Formula; Symmetry; Case; Theory; Remark; Result
Cs2AgGaCl6; P-3m1; -; SCAN; doubtful; hole effective mass (harmonic mean over directions) 5.126 m_0
triclinic ordered AgMg0.5Hg0.5AsS3; P1; uniaxially strained by -0.75% along [100]; r2SCAN; -; "hole effective mass (harmonic mean over directions) 1.115 m_0; energy difference ΔE with respect to the unstrained lattice 0.231 meV/atom; uniaxial stress (+ tensile, − compressive) -0.408 GPa"
calcite-type NiCO3; -; -; LAK; doubtful; hole effective mass (harmonic mean over directions) 3.437 m_0
defect chalcopyrite CdAl2S4; -; -; PBE; doubtful; hole effective mass (harmonic mean over directions) 2.053 m_0
tetragonal ordered MgS0.5Se0.5; P4/mmm; uniaxially strained by +1.5% along [110]; PBE; -; "hole effective mass (harmonic mean over directions) 0.395 m_0; energy difference ΔE with respect to the unstrained lattice 1.551 meV/atom; uniaxial stress (+ tensile, − compressive) 1.606 GPa"
Sr2ZrSnO6; P4/mmm; -; PBE; doubtful; hole effective mass (harmonic mean over directions) 1.374 m_0
hexagonal NaScF4; P-6; under biaxial strain of +1% in the (11-20) plane; LDA; doubtful; hole effective mass (harmonic mean over directions) 5.957 m_0
InNbO4; Cmmm; -1% biaxial strain in the (001) plane; PBEsol; -; "hole effective mass (harmonic mean over directions) 1.878 m_0; energy difference ΔE with respect to the unstrained lattice 2.719 meV/atom; average in-plane normal stress (+ tensile, − compressive) -3.231 GPa"